Formula	Space group	Case	Functional	Remark	Result
ZnInGaO4	R3m, No. 160	hafnium replacing zinc (HfZn), ordered cell, defect charge +2, defect density 1e20 cm⁻³, scattering by free carriers not included	r²SCAN + T-matrix and Boltzmann transport	this method missed its lab check on dopants that give free carriers; the defect's scattering is probably a little low; the real, disordered material conducts heat much less well	⟨τph-def⁻¹⟩ at 0.5 THz (IFC perturbation only) 0.010 ns⁻¹; ⟨τph-def⁻¹⟩ at 1 THz (IFC perturbation only) 0.15 ns⁻¹; ⟨τph-def⁻¹⟩ at 1.5 THz (IFC perturbation only) 0.92 ns⁻¹; ⟨τph-def⁻¹⟩ at 2 THz (IFC perturbation only) 5.9 ns⁻¹; ⟨τph-def⁻¹⟩ at 3 THz (IFC perturbation only) 36 ns⁻¹; ⟨τph-def⁻¹⟩ at 4 THz (IFC perturbation only) 31 ns⁻¹
SiN adsorption on Ni-terminated δ-Ni2Si(100), axes ordered b < a < c	-	-	rev-vdW-DF2	this method missed its lab check	formation energy relative to NH3(g), SiH4(g) and H2(g) -0.13 eV
gaseous InMe(NiPr2)	-	name: (diisopropylamido)(methyl)indium	ωB97M-V without VV10//ωB97X-D3(BJ)	-	permanent electric dipole moment 0.25 D
amorphous indium-zinc oxide (1:5 In:Zn)	-	O atom (bonded to 2 In and 2 Zn; 3.45 Å from the defect) at interstitial H (charge +1; as a hydroxyl; nearest metals Zn at 2.5 Å, Zn at 2.5 Å, Zn at 2.6 Å, Zn at 2.7 Å and Zn at 2.8 Å)	HSE06 on r²SCAN geometries	such values missed their lab check; a learned potential made the glass; includes a lasting rearrangement of the glass	nuclear quadrupole coupling constant C_Q of ¹⁷O 3.36 MHz
bare (110) face of molybdenum	-	N,N-dimethylaniline adsorbed, A = 1.12 nm² per cell	rev-vdW-DF2//r²SCAN+rVV10	this method missed its lab check on desorption	adsorption energy of the intact molecule, negative when bound -3.22 eV
aqueous cleavage of the Si-Si bond of Si(SiH3)(PH2)(OH)-SiH3 (a cluster model of silicon with phosphorus) by OH⁻	-	3 additional explicit H₂O, etchant at 1 mol L⁻¹, associative reaction path	ωB97M-V/SMD//B3LYP-D4	this method missed its lab check	electronic energy of the post-reaction complex with respect to the separated reactants -166.2 kJ/mol
α-Al2O3	-	chlorine-vacancy pair (ClO–VO), most stable geometry for each charge state	DD-r²SCAN	the supercell may bias an open shell's anisotropy; not checked against measurements	formation energy sensitivity to equibiaxial tensile strain in the (001) plane for the defect with charge 0, ∂E_form/∂ε -366 meV/%; dE_f/dε for uniaxial stress ∥ [100] (ε > 0 in tension, q = 0, min. over orientations) -157 meV/%; highest slope of formation energy vs. tensile strain among defect orientations, uniaxial stress along [100], charge 0 -85 meV/%
Co solute at the Ru(0001)∥bcc-Ta(110) CSL interface	-	Γ = 1/0.76 atoms/nm², 6:5 interface supercell, twisted by 19.5°, Ta lattice strained 0.2% and -1.8%	PBEsol	not checked against measurements; an idealized interface, with no sites tried inside the Ta	min E_seg vs. substitutional solute in bulk Ru (E_seg < 0: segregation favored) -0.23 eV